Simulation summary

Task: estimate the SevenNet-0 (machine-learned potential) result for SiO₂ (silicon(IV) oxide) in Pna2₁, #33.
Answer: formation energy -2.85 eV per atom
When SiO2 (alpha, P3121) is measured, the formation enthalpy is -910.94 kJ/mol (298 K).

Q: What does PBE+D2 give for AlN (aluminium nitride) in P6₃/mmc, #194?
A: The formation energy is -0.94 eV per atom.
Experimentally, AlN (hexagonal, P63mc) has a formation enthalpy of -318 kJ/mol (298.15 K).

Q: What does LAK give for Al6N5As in Cm (remark: doubtful: it includes the strain energy of another functional's geometry)?
A: The formation energy is -1.14 eV per atom.

Q: What does DFT (PBEsol) give for Ti₁₂Pb₂TlSn in P-6m2, #187?
A: The formation energy is -0.16 eV per atom.

Task: estimate the DFT (PBEsol) result for Ga₃AlNAs₃ in Pm, #6.
Answer: formation energy -0.30 eV per atom

Q: What does DFT-LDA give for Sc₂S₂Se in I-4m2, #119?
A: The formation energy is -1.71 eV per atom.

Q: What does r2SCAN meta-GGA give for Ir₃PdGeSi₃ in Pm, #6?
A: The formation energy is -0.65 eV per atom.

Task: estimate the LAK result for Ta4Si3Ge in Cmmm (remark: doubtful: it includes the strain energy of another functional's geometry).
Answer: formation energy -0.08 eV per atom

Q: What does r2SCAN meta-GGA give for In₆P₂NAs₃ in P31m, #157 (remark: doubtful: it includes the strain energy of another functional's geometry)?
A: The formation energy is -0.26 eV per atom.

Q: What does DFT (PBE) give for CdZn₅O₆ in Cm, #8?
A: The formation energy is -1.33 eV per atom.

Q: What does r2SCAN meta-GGA give for LaPtSb in F-43m, #216?
A: The formation energy is -1.31 eV per atom.

Task: estimate the DFT (PBE) result for B2NSb in R3m.
Answer: formation energy 0.78 eV per atom

Task: estimate the DFT (PBE) result for SiGe in I-4m2, #119 (remark: doubtful: it includes the strain energy of another functional's geometry).
Answer: formation energy 0.33 eV per atom

Task: estimate the DFT (PBE) result for IrNi₃Si₄ in Pm, #6.
Answer: formation energy -0.54 eV per atom

Task: estimate the r2SCAN meta-GGA result for ZrSi₃C₂Ge₂ in Pm, #6 (remark: doubtful: it includes the strain energy of another functional's geometry).
Answer: formation energy -0.02 eV per atom

Task: estimate the PET-MAD-S 1.6 (machine-learned potential) result for Ta₂TiC₃ in P-3m1, #164.
Answer: formation energy -0.87 eV per atom